DFT results

crystal	symmetry	system	functional	remark	result
surface reaction CH3CCH(ads) + O(ads) → CH2CCH(ads) + OH(ads) on W(110)	-	-	harmonic transition-state theory on RPBE//rev-vdW-DF2	-	log10 of the site-normalized forward rate constant in s⁻¹ at unit coverages, 200 °C -5.5; log10 of the site-normalized forward rate constant in s⁻¹ at unit coverages, 300 °C -2.4; log10 of the site-normalized forward rate constant in s⁻¹ at unit coverages, 400 °C -0.1; log10 of the site-normalized backward rate constant in s⁻¹ at unit coverages, 300 °C 10.4
amorphous In-Ga-Zn-O (In:Ga:Zn = 3:1:1)	-	O atom (neighbours In at 2.15 Å (which has 5 O), In at 2.25 Å (6 O), In at 2.27 Å (6 O), In at 2.52 Å (6 O); 2.76 Å from the defect) at interstitial H (charge -1; as H on metal; nearest metals Zn at 1.7 Å, In at 1.9 Å, In at 3.0 Å, In at 3.3 Å and Ga at 3.4 Å)	LAK ΔSCF on r2SCAN geometries	not checked against measurements; a learned potential made the glass; usually not the lowest form at this charge; without the cell's charged background, about 0.2 eV higher per unit of positive charge	O 1s BE shift vs. mean O BE of the defect-free film -0.91 eV
amorphous In-Ga-Zn-O (In:Ga:Zn = 1:1:2)	-	O atom (of those within 4 Å) whose 1s level changes most at an O vacancy (charge 0)	LAK with a full core hole on r2SCAN geometries	such values missed their lab check; a learned potential made the glass; some sites may ionize in a larger cell; some sites aren't minima in HSE06; some sites include a lasting rearrangement of the glass	photon energy at which the O K-edge absorption cross-section rises to 0.25 Mb (mean of 16 sites, 1 eV broadening, calibrated on the experimental ZnO peak) 531.80 eV; minimum O K-edge absorption onset over 16 sites (cross-section threshold 0.25 Mb, 1 eV broadening, calibrated to the measured ZnO peak) 530.74 eV; highest site-resolved O K-edge NEXAFS onset (16 sites, threshold of 0.25 Mb, spectra broadened by 1 eV and calibrated to the experimental peak of ZnO) 532.60 eV; spread (1 s.d.) of the X-ray absorption onset at the oxygen K edge among 16 sites 0.48 eV; intensity-weighted mean energy of O K-edge absorption in the 528–548 eV range, averaged over 16 sites, with spectra broadened by 1 eV and calibrated to the measured peak of ZnO 538.42 eV; O K-edge NEXAFS centroid position over 528–548 eV, lowest among 16 sites, after broadening by 1 eV and aligning to the peak measured for ZnO 538.10 eV
amorphous Ga-Zn oxide (Ga:Zn = 1:1)	-	O atom (neighbours Ga at 1.83 Å (which has 3 O), Zn at 1.97 Å (4 O), Ga at 2.11 Å (5 O); 2.0 Å from the defect) at an O vacancy holding one H (charge 0; as H on metal; the missing O was bonded to 2 Ga and 2 Zn; nearest metals Zn at 1.9 Å, Zn at 2.0 Å, Ga at 2.4 Å, Ga at 2.4 Å and Zn at 3.1 Å)	r2SCAN meta-GGA	a learned potential made the glass; this form is never the stable one in HSE06	site-projected s spin magnetisation (PAW sphere) 0.010 electrons; l = 1 projected spin population in the atom's PAW augmentation sphere 0.114 electrons
a-SiCN:H with 21 at.% H (modeled as Si46N32C26H28)	-	reaction Si-C + H2O → Si-OH + H-C of one molecule with one Si-C bond, one typical site, d(Si–C) = 2.08 Å, ∠Si–C–X = 93°, 120° and 138° to this bond, attacked Si coordination 1 H + 1 N + 2 C, leaving C coordination 1 H + 3 Si	transition-state theory on r2SCAN+rVV10	not checked against measurements; the glass is a bond-switching model; this glass's gap and easiest reactions may be those of defects; no tunnelling or back reaction	log10 of the first-order rate constant in s⁻¹ at 400 °C for a molecule adjacent to the bond 4.0; log10 of the reaction rate per bond in s⁻¹ at 400 °C, in equilibrium with the gas at 1 bar -6.3; log10 of the first-order rate constant in s⁻¹ at 900 °C for a molecule adjacent to the bond 7.8; log10 of the reaction rate per bond in s⁻¹ at 900 °C, in equilibrium with the gas at 1 bar -1.6
ZrO2:Er (Pca2₁, 6.25% cation-site substitution, 1.56% of O sites vacant for charge balance)	-	(111) layer biaxially strained by -2%, one Zr30Er2O63 quasirandom cell, no configurational averaging	r2SCAN+rVV10	not checked against measurements	lattice parameter a 5.229 Å; lattice parameter b 5.042 Å; lattice constant c 5.088 Å
the reaction SiH3OH* → SiH3* + OH* on Ru(10-15)	-	-	harmonic transition-state theory on r2SCAN+rVV10//rev-vdW-DF2	the same calculation in rev-vdW-DF2 missed its lab check on barriers; it probably has a faster way to split; only an estimate, as no saddle converged; a reactant or product has no intact minimum	log10 of the site-normalized backward rate constant in s⁻¹ at unit coverages, 300 °C 2.1
3C-SiC	F-43m	B on C's site, 3C polytype, charge 0, spin 1/2, about C1 symmetry, nucleus: Si with 3 C at 1.89 to 1.90 Å and 1 B at 1.92 Å, 1.92 Å from the atom with the most spin	r2SCAN on HSE06 geometries	-	local spin population from Voronoi analysis 0.001 electrons
wurtzite GaN	P63mc	vacancy of Ga next to a vacancy of N, charge +1, spin 1/2, about C1 symmetry, nucleus: N with 3 Ga at 1.92 to 1.93 Å, with the most spin	HSE06 hybrid DFT	-	local p-channel spin population (PAW-sphere projection) 0.537 electrons
homoepitaxial Cu adatom on Cu(100)	-	-	RPBE	the same calculation in r2SCAN+rVV10 missed its lab check on barriers	adatom migration barrier for hopping in the most favorable direction 0.514 eV; E_exch, barrier for swapping with a top-layer atom 0.770 eV
amorphous Al2O3 surface with an OH density of 7.2 nm⁻²	-	reaction SiH3Me → SiH2Me* + H* (SiH3Me = methylsilane), cell footprint 1.11 nm²	optB88-vdW//r2SCAN+rVV10	r2SCAN+rVV10 missed its lab check on barriers; includes a surface proton's move; one patch of a glass that a learned potential made; the slab has a lower form	reaction barrier from the adsorbed state 1.06 eV
amorphous In-Ga-Zn-O (In:Ga:Zn = 1:4:1)	-	In atom (neighbours O at 2.08, 2.11, 2.17, 2.21, 2.28 and 2.47 Å; nearest metal Zn at 3.15 Å; 5.01 Å from the defect) at an O vacancy (charge +1; the missing O was bonded to 3 Ga; nearest metals Ga at 1.7 Å, Ga at 2.0 Å, Ga at 2.1 Å, Ga at 2.8 Å and Ga at 3.4 Å)	LAK on r2SCAN geometries	a learned potential made the glass; this form is never the stable one in HSE06	site-projected s spin magnetisation (PAW sphere) 0.006 electrons; l = 1 projected spin population in the atom's PAW augmentation sphere 0.002 electrons; spin-up minus spin-down d occupation in the atom's PAW sphere 0.001 electrons
the gas-phase reaction Ge(OMe)2 → GeH(OMe) + HCHO	-	-	ωB97M(2)//PBE0-D3(BJ)	not checked against measurements	ΔH_rxn at 298 K 193.8 kJ/mol
alpha-quartz SiO2	P3_221, No. 154	substitutional Mg impurity at the Si site neighboring a substitutional C impurity at the O site, charge 0, spin 1, about C1 symmetry, nucleus: O with 2 Si at 1.61 to 1.62 Å, 2.84 Å from the atom with the most spin	PBEsol on HSE06 geometries	the ground state is unsure	isotropic hyperfine parameter a for ¹⁷O -6.33 MHz; anisotropic part b of the ¹⁷O hyperfine interaction (A∥ = a_iso + 2b) -3.23 MHz; electric quadrupole interaction constant eQV_zz/h of O-17 -4.74 MHz; local spin population from Voronoi analysis 0.046 electrons
gaseous Al(CH3)2I	-	-	PBE0-D3(BJ)	-	permanent electric dipole moment 2.19 D; E(HOMO) -7.33 eV; calculated HOMO-LUMO gap (E_LUMO − E_HOMO) 6.35 eV; E_ZPE 188.6 kJ/mol; S⦵ at 298 K 368 J/(mol K)
H3O⁺-assisted HF attack on SiH(OH)2–OSiH3 (molecular model of hydrogen silsesquioxane) in water with cleavage of the Si–O bond	-	associative mechanism, 3 additional explicit waters, preformed etchant complex at 1 mol/L	PBE0-D3(BJ)/SMD//B3LYP-D4	this method missed its lab check	ΔG of the reactant complex vs. separated reactants (25 °C) 25.0 kJ/mol; ΔG at 25 °C from the separated reactants to the first transition state (Si–F bond formation with hydrogen transfer) 62.4 kJ/mol; Gibbs free energy of the first intermediate (adduct) relative to the separated reactants at 25 °C 41.7 kJ/mol; relative Gibbs energy of TS2 (hydrogen transfer, 25 °C, separated reactants as zero) 45.9 kJ/mol; ΔG of the second intermediate vs. separated reactants (adduct, 25 °C) 41.2 kJ/mol; relative Gibbs energy of the post-reaction complex (25 °C, separated reactants as zero) 10.6 kJ/mol
Si monovacancy on the mixed Rh–Si termination of B20-phase RhSi(100)	-	most stable termination, unreconstructed	RPBE	the same calculation in r2SCAN missed its lab check on pure metals' adatoms	migration energy along the faster of two perpendicular surface directions 1.20 eV; activation energy of diffusion, formation plus migration (along the faster of two perpendicular surface axes, stoichiometric crystal at 300 °C) 1.77 eV; migration barrier Em along the slower of two orthogonal in-plane axes 1.49 eV; activation energy of diffusion, formation plus migration (along the slower of two perpendicular surface axes, stoichiometric crystal at 300 °C) 2.06 eV
OH-terminated a-HfO2 (6.7 groups/nm²) with MoOCl4 dissociatively chemisorbed as MoOCl3* + Cl*	-	reaction MoOCl3* + H2 → MoHCl3(OH)* (with further changes of bonds), 1.19 nm² surface unit cell, gas-phase pressure of 10 Pa	transition-state theory on r2SCAN+rVV10	not checked against measurements; one patch of a glass that a learned potential made; other bonds change too; the precursor's own reaction is doubtful; the product can fall back, so it assumes a further step that takes 1 s; the reference surface relaxed to a lower form; with estimated vibrations	log10 of the net rate per site in s⁻¹ at 150 °C, for this reaction in the absence of competing ones -18.6; log10 of the net rate per site in s⁻¹ at 250 °C, for this reaction in the absence of competing ones -14.6; log10 of the net rate per site in s⁻¹ at 350 °C, for this reaction in the absence of competing ones -13.2; log10 of the net rate per site in s⁻¹ at 450 °C, for this reaction in the absence of competing ones -13.0
amorphous In-Ga-Zn-O (In:Ga:Zn = 10:1:1)	-	O atom (bonded to 4 In at 2.15 to 2.19 Å), defect-free quenched configuration #2	HSE06 on r2SCAN geometries	such values missed their lab check; a learned potential made the glass	¹⁷O quadrupole coupling constant (C_Q) -1.69 MHz
the reaction AlH(acac)* → AlH* + acac* on Al/Sc-terminated Al3Sc(111)	-	acac: acetylacetonate	RPBE//rev-vdW-DF2	this method puts whole depositions too far uphill	reaction energy at infinite separation of the adsorbed species 0.56 eV
intermediate of the gas-phase silylation Ir(acac)(cod) + SiH4 → Ir(SiH3)(cod) + Hacac	-	singlet, whose only reacting bonds are the old Ir-O and the new Ir-Si; Hacac: acetylacetone (enol), acac: acetylacetonate, cod: 1,5-cyclooctadiene	ωB97X-D3(BJ)	-	H–O distance (bond formed in the reaction) 2.60 Å; bond order (Mayer) of the H–O bond formed on going from reactants to products 0.00
the 180° domain wall on (010) in polar orthorhombic (Pca21) Hf0.5Zr0.5O2	-	with the tetragonal pattern reversed and the polar layers in register, which is locally Pbca, cations ordered in planes that alternate along c	r2SCAN+rVV10	not checked against measurements	calculated electronic band gap (of a single domain, on the supercell's k-mesh) 4.51 eV; calculated electronic band gap (with the walls, on the supercell's k-mesh) 4.46 eV; valence band edge relative to the single-domain value -0.01 eV; conduction band minimum relative to that of a single domain -0.06 eV
A-type La2O3	-	oxygen divacancy, charge -3, spin 3/2, on the O site with 4 La at a mean 2.39 Å and the O site with 4 La at a mean 2.39 Å, about C2h symmetry, nucleus: La with 6 O at 2.37 to 2.84 Å, 3.72 Å from the atom with the most spin, mean of 4 alike	HSE06 hybrid DFT	the ground state is unsure	local spin population from Voronoi analysis 0.159 electrons; l = 0 projected spin population in the atom's PAW sphere 0.002 electrons; local p-channel spin population (PAW-sphere projection) 0.007 electrons; atomic d spin population ρd (PAW sphere) 0.046 electrons; f-orbital spin population in the atom's PAW sphere 0.011 electrons
bare Mo(110) surface relative to amorphous HfO2 with 6.7 OH nm⁻²	-	initial uptake of MoCl5 after the inhibitor butylphosphonic acid (100 Pa; a full layer wherever it stays), precursor gas at 10 Pa	transition-state theory on r2SCAN+rVV10 (no better than guessing on published processes)	this method missed its lab check on sticking probabilities; first steps on ideal surfaces, not a film's selectivity; one patch of a glass that a learned potential made; the limits are for a further step that takes 1 s or no time; this approach missed its lab check on selectivity; uptake on HfO2 may be too high	lower bound on log10(r_uptake on Mo(110) / r_uptake on HfO2) at 250 °C -30.4; upper limit of the common logarithm of the uptake rate on Mo(110) divided by that on HfO2, 250 °C 7.2
reaction 1/2 Co2(CO)8(g) + 2 SiH4(g) → CoSi2(s) + 4 CO(g) + 4 H2(g)	-	-	rev-vdW-DF2	this method missed its lab check, putting depositions too far uphill	ΔE_elec of reaction 1.43 eV; ΔG at 200 °C with each gas at 1 bar -2.24 eV; ΔG at 300 °C with each gas at 1 bar -2.94 eV; ΔG at 400 °C with each gas at 1 bar -3.63 eV
ZrO2:Sc (Pca2₁, 6.25% cation-site substitution, 1.56% of O sites vacant for charge balance)	-	(001) layer biaxially strained by +3%, one Zr30Sc2O63 quasirandom cell, no configurational averaging	r2SCAN meta-GGA	not checked against measurements	lattice parameter a 5.434 Å; lattice parameter b 5.223 Å; lattice constant c 5.031 Å
TiCl4 adsorbed on a bare In0.5Ga0.5As(110) slab	-	intact molecule, surface coverage 0.69 nm^-2	r2SCAN+rVV10	the alloy is an ordered stand-in	shortest bond from adsorbate Cl to surface In 2.68 Å; shortest bond from adsorbate Ti to surface As 2.51 Å; shortest bond from adsorbate Cl to surface Ga 2.47 Å; largest Δd(Ti-Cl) on adsorption 0.256 Å
gaseous Co(nacnac)3	-	nacnac: N,N'-dimethyl-2,4-pentanediiminato	ωB97M-V//PBE0-D3(BJ)	-	electronic ground-state spin multiplicity 1
the aqueous cleavage of the Si-H bond of Si(SiH3)(SnH3)(OH)-H (a cluster model of SiGeSn) by HF2⁻	-	3 further explicit waters, etchant at 1 mol/L, direct path with no adduct	ωB97M-V/SMD//B3LYP-D4	this method missed its lab check; a lower path may exist	ΔE‡_elec(gas) contribution to ΔG‡ (25 °C) -15.5 kJ/mol; continuum solvation contribution to the Gibbs energy of activation at 25 °C 86.7 kJ/mol; ZPE contribution to ΔG‡ at 25 °C -3.5 kJ/mol; finite-temperature enthalpy correction to the Gibbs free energy barrier (without ZPVE) at 25 °C 1.3 kJ/mol; entropy correction (-TΔS) to the Gibbs activation energy at 25 °C 51.5 kJ/mol
2H-WS2	P63/mmc	vacancy of S next to a vacancy of S, 2H polytype, at the measured lattice, charge 0, atom: W with 4 S at 2.39 Å and 2 W at 2.83 Å, 2.3 Å from the defect	r2SCAN ΔSCF	such values missed their lab check, which had only other elements	W 4f core-level binding energy shift from the defect-free crystal -0.13 eV; initial-state contribution to the W 4f core-level shift relative to the perfect crystal -0.04 eV; final-state contribution to the W 4f core-level shift relative to the perfect crystal -0.09 eV
Mo(321) with adsorbed CH3C(O)O	-	-	rev-vdW-DF2	this method missed its lab check	energy of formation from CH4(g), H2O(g) and H2(g) -0.17 eV
acetylacetone (enol) adsorbed on Si0.5Ge0.5(100)-(2×1), with one Cl on each dimer atom	-	intact molecule, surface coverage 0.82 nm^-2	rev-vdW-DF2//r2SCAN+rVV10	not checked against measurements; one random arrangement of the alloy	adsorption energy E_ads (negative = exothermic) -0.37 eV